- Ag2Ti2VO6(PO4) [P21]: r2SCAN+rVV10 enthalpy of formation -2.40 eV atom⁻¹
- Si₁₉C₄ [P-43n]: r²SCAN enthalpy of formation 0.19 eV atom⁻¹
- BaGa₄ intermetallic [I4/mmm]: optB86b-vdW enthalpy of formation -0.50 eV atom⁻¹
- MgAl₂O₄ (magnesium aluminum oxide) [P4₁22]: r²SCAN enthalpy of formation -3.23 eV atom⁻¹ [experiment: MgAl2O4 (spinel, Fd-3m): formation enthalpy = -2299.3 kJ/mol (298 K)]
- Y₃Sb₅O₁₂ [I-43m]: r²SCAN enthalpy of formation -2.41 eV atom⁻¹
- YGa₃B₃O₁₂H₃ [R3]: r²SCAN enthalpy of formation -2.25 eV atom⁻¹
- LiMgB3C3 [P6322]: r²SCAN enthalpy of formation -0.28 eV atom⁻¹
- HgP₂ (mercury phosphide) [Pna2₁]: r2SCAN+rVV10 enthalpy of formation 0.00 eV atom⁻¹
- Ag₂SeS [R-3m]: r2SCAN+rVV10 enthalpy of formation -0.05 eV atom⁻¹
- Ca₃Ni₂Ga₃ intermetallic [Cmcm]: r²SCAN enthalpy of formation -0.45 eV atom⁻¹
- ScMn₃Co₈Si₄ (scandium manganese cobalt silicide) [Pm-3m]: r²SCAN enthalpy of formation -0.49 eV atom⁻¹
- CoO₂ (cobalt(IV) oxide) [C2/m]: r2SCAN+U enthalpy of formation -0.86 eV atom⁻¹
- FeCoPt intermetallic [Imma]: r²SCAN enthalpy of formation -0.17 eV atom⁻¹
- Sc₂S₃ (scandium sesquisulfide) [C2/m]: r²SCAN enthalpy of formation -2.17 eV atom⁻¹ [experiment: Sc2S3 (Fddd): formation enthalpy = -1171.5 kJ/mol (298 K)]
- CaBi intermetallic [Fm-3m]: rev-vdW-DF2 enthalpy of formation -0.60 eV atom⁻¹
- NiGeO₃ [P2₁/c]: r2SCAN+U enthalpy of formation -1.65 eV atom⁻¹
- PaFeBi [F-43m]: r²SCAN enthalpy of formation -0.03 eV atom⁻¹
- Se₄S₂O₆F₂ [C2/m]: HSE06+D3 enthalpy of formation -1.00 eV atom⁻¹
- In7AlO12 [P21/c], no spin: r²SCAN enthalpy of formation -1.99 eV atom⁻¹
- HfN2 [Pa-3]: r²SCAN enthalpy of formation -0.95 eV atom⁻¹
- Pt₂OS [P-4m2]: r²SCAN enthalpy of formation -0.53 eV atom⁻¹
- BiDyO₂Cl₂ [Pmma]: HSE06 enthalpy of formation -2.24 eV atom⁻¹
- Al₂ZnGeN₄ [I-42m]: r²SCAN enthalpy of formation -0.97 eV atom⁻¹
- Zr (zirconium) [R-3m]: r2SCAN+D4 enthalpy of formation 0.05 eV atom⁻¹
- TiMgSc₂B₄N₂ [R-3m]: r²SCAN enthalpy of formation -1.19 eV atom⁻¹
- Ca₂Ir₂Ge (calcium iridium germanide) [Immm]: r²SCAN enthalpy of formation -0.64 eV atom⁻¹
- Th3Sb4 [I-43d]: r²SCAN enthalpy of formation -1.11 eV atom⁻¹
- V₃Cd₂Ba₂TlO₁₂ [I4₁/acd]: r²SCAN enthalpy of formation -2.47 eV atom⁻¹
- Nb₃S₄ (niobium sulfide) [P6₃/m]: r²SCAN enthalpy of formation -1.30 eV atom⁻¹
- Zn₂TeS [I-42d]: r2SCANh enthalpy of formation -0.79 eV atom⁻¹
- Cu₃AgP₈ (copper silver phosphide) [P1]: r²SCAN enthalpy of formation -0.12 eV atom⁻¹
- MgSr₂TeO₆ [R-3]: r²SCAN enthalpy of formation -2.55 eV atom⁻¹